DFT results

At the r2SCAN+rVV10 level, a Ni(100) contact to 1L MoSi₂N₄ shows an unrelaxed work of adhesion of 0.847 J m-2, an interlayer spacing at the contact of 2.12 Å, a contact work function of 5.067 eV and a change in vacuum level upon adsorption of the 2D material of -1.593 eV.
At the r2SCAN+rVV10 level, monolayer GaS on Mo(111) (remark: the sheet didn't stay whole) shows an unrelaxed work of adhesion of 2.810 J m-2, an interlayer spacing at the contact of 1.858 Å, a contact work function of 3.983 eV and a change in vacuum level upon adsorption of the 2D material of 0.612 eV.